Calculated properties

Task: estimate the r²SCAN result for Ni5Cu2Zn (space group I4/mmm, tetragonal).
Answer: nearest neighbours (Ni–Ni) 2.48 Å, nearest neighbours (Ni–Zn) 2.48 Å and nearest neighbours (Ni–Cu) 2.49 Å

Task: estimate the r²SCAN result for NiIrGaAl (space group P4mm, tetragonal).
Answer: nearest neighbours (Ni–Ga) 2.48 Å, nearest neighbours (Ni–Al) 2.51 Å and nearest neighbours (Ir–Al) 2.57 Å

Task: estimate the r²SCAN result for Ba2Zn3In5 (space group P-4m2, tetragonal).
Answer: nearest neighbours (Zn–In) 2.71 Å, nearest neighbours (Zn–Zn) 2.73 Å, nearest neighbours (In–In) 2.99 Å and nearest neighbours (Ba–In) 3.62 Å

Q: What does r²SCAN+rVV10 give for CaPd2Bi3 (space group Pmc2_1, orthorhombic)?
A: The nearest neighbours (Pd–Bi) is 2.79 Å and the nearest neighbours (Ca–Pd) is 2.98 Å.

Q: What does r²SCAN give for V6MoAl (space group Amm2, orthorhombic)?
A: The nearest neighbours (V–V) is 2.52 Å, the nearest neighbours (V–Mo) is 2.60 Å and the nearest neighbours (V–Al) is 2.61 Å.

Q: What does r²SCAN give for Sr4AgN (space group P2_1/c, monoclinic)?
A: The nearest neighbours (Sr–N) is 2.42 Å and the nearest neighbours (Sr–Ag) is 3.29 Å.

Q: What does r²SCAN give for La3Cu3Si (space group C2/m, monoclinic)?
A: The nearest neighbours (Cu–Si) is 2.41 Å, the nearest neighbours (Cu–Cu) is 2.54 Å, the nearest neighbours (La–Cu) is 2.99 Å and the nearest neighbours (La–Si) is 3.13 Å.

Q: What does r²SCAN+rVV10 give for RbBiGeSe3 (space group P2_1/m, monoclinic)?
A: The nearest neighbours (Ge–Se) is 2.45 Å, the nearest neighbours (Bi–Se) is 2.89 Å and the nearest neighbours (Rb–Se) is 3.46 Å.

Task: estimate the r²SCAN result for Y6InS4 (space group Cmcm, orthorhombic).
Answer: nearest neighbours (Y–S) 2.71 Å and nearest neighbours (Y–In) 3.09 Å

Q: What does r²SCAN give for Ni2Pt3Ag (space group P-3m1, trigonal)?
A: The nearest neighbours (Ni–Pt) is 2.59 Å and the nearest neighbours (Ag–Ag) is 2.75 Å.

Task: estimate the r²SCAN+rVV10 result for CsCuBr3 (space group C222_1, orthorhombic).
Answer: nearest neighbours (Cu–Br) 2.39 Å and nearest neighbours (Cs–Br) 3.62 Å

Task: estimate the r²SCAN+rVV10 result for Ba3GeI2 (space group Fddd).
Answer: nearest neighbours (Ba–Ge) 3.25 Å and nearest neighbours (Ba–I) 3.54 Å